Calculated properties

crystal	symmetry	functional	remark	net moment [μB/atom]
WCl$_3$	P$\bar{6}$2m	HSE06+D3	-	0.0
Tm$_4$As$_3$S$_3$	P4mm	r²SCAN	4f moments left out	0.0
Ti$_4$Ru$_3$	I4/mmm	r²SCAN	-	0.0
BaSrV2O6	P4/mmm	r²SCAN	-	0.2
orthorhombic MgGeN$_2$	-	r2SCAN+rVV10	-	0.0
Zr$_2$Co$_6$B	Fm$\bar{3}$m	r²SCAN	-	0.3
MnHf2S4	Fd-3m	r²SCAN	-	0.6
Nb$_4$CoNi	P4/mcc	r²SCAN	-	0.0
ZrVO$_3$	R3c	r2SCAN+U	-	0.0
ThOs4As9P3	R3	r²SCAN	-	0.0
Ta2FeNi4	C2/m	r²SCAN	-	0.2
MnPt$_3$O$_8$	R$\bar{3}$m	HSE06	-	0.0
CdZnP4	Pc	r2SCAN+rVV10	-	0.0
Cu$_2$MoO$_4$	R$\bar{3}$	r2SCAN+U	-	0.0
Nb3As2Te2	P-3m1	optB86b-vdW	-	0.0
BaBeGe	P6$_3$/mmc	r²SCAN	-	0.0